Simulation summary

With DFT (PBEsol), we obtain for the band of the bend of CH bonded to two C and Hf (the 6th highest in wavenumber of 6 such; 3 modes per cell) at the reacting site before the step O-Hf(C5H5)(NMe2)(OH)* + H2O → O-Hf(C5H5)(OH)2* + HNMe2 (earlier: HfCp(NMe2)3 binds at O-H and loses NMe2 as HNMe2, then H2O replaces the grafted group's NMe2 with OH, releasing HNMe2) on α-cristobalite SiO2(101) surface with 4.9 single silanol groups per nm² (1.6 nm² surface cell) (remark: not checked against measurements; rough, from few k-points) a total in-plane IR intensity per cell (both components added) of 260 km/mol. With r2SCAN+rVV10, we obtain for the band of the symmetric N-C stretch of CH3 bonded to N (3 modes per cell) at the reacting site after the step O-H* + Hf(NMe2)4 → O-Hf(NMe2)3* + HNMe2 on β-Si3N4(0001) with OH and NH coverages of 6.0 and 6.0 nm⁻² (1.5 nm² surface cell) (remark: not checked against measurements; the product may have lower forms) an IR intensity per cell with the field normal to the surface of 92 km/mol. Calculations on the band of the rock of CH3 bonded to Al and Mo (the higher in wavenumber of 2 such; one mode per cell) at the reacting site after the step AlMe3 → AlMe2* + Me* on adsorbate-free Mo(110) (1.1 nm² surface cell) with r2SCAN+rVV10 (remark: not checked against measurements; the product may have lower forms) yield an IR intensity per cell with the field normal to the surface of 0.6 km/mol. Calculations on the band of the bend of OH bonded to two Hf (the higher in wavenumber of 2 such; one mode per cell) at the reacting site before the step OH* + MeSO3H → O3SMe* + H2O on hydroxylated (-111) face of monoclinic-phase HfO2 with singly coordinated OH at 2.3 nm⁻² and bridging OH at 2.3 nm⁻² (1.3 nm² surface cell) with DFT (PBEsol) (remark: not checked against measurements; rough, from few k-points) yield a total in-plane IR intensity per cell (both components added) of 120 km/mol. Calculations on the band of the umbrella of CH3 bonded to N (2 modes per cell) at the reacting site before the step SiMe3* → SiMe2* + Me* (earlier: SiMe3(NMe2) dissociates at its bond to NMe2) on adsorbate-free Ru(0001) (1.0 nm² surface cell) with rev-vdW-DF2 (remark: not checked against measurements) yield an IR intensity per cell with the field normal to the surface of 1.5 km/mol. With r2SCAN+rVV10, we obtain for the band of the Hf-N stretch of N bonded to two C and Hf (mixed with the rock of CH3 bonded to C; 2 modes per cell) at the reacting site after the step Hf(NEtMe)4 → Hf(NEtMe)3* + NEtMe* on p(2×2) buckled-dimer reconstruction of clean Si(100) (1.2 nm² surface cell) (remark: not checked against measurements; the product may have lower forms) an IR intensity per cell with the field normal to the surface of 5.4 km/mol. Calculations on the band of the bend of IrH bonded to 9 Ir (the higher in wavenumber of 2 such; one mode per cell) at the reacting site after the step Pt(MeCp)Me3 → C9H15Pt* + H* (Pt(MeCp)Me3 dissociates at a C-H bond of the ring's methyl) on Ir(111), with a quarter layer of O in fcc hollows (2×2) (1.0 nm² cell) with rev-vdW-DF2 (remark: not checked against measurements; the product may have lower forms) yield an IR intensity per cell with the field normal to the surface of 0.0 km/mol. With rev-vdW-DF2, we obtain for the band of the symmetric Rh-N stretch of NH2 bonded to two Rh (2 modes per cell) at the reacting site after the step N2H4 → NH2* + NH2* (N2H4 dissociates at its N-N bond) on adsorbate-free Rh(111) (1.0 nm² surface cell) (remark: not checked against measurements; the product may have lower forms) an IR intensity per cell with the field normal to the surface of 0.5 km/mol.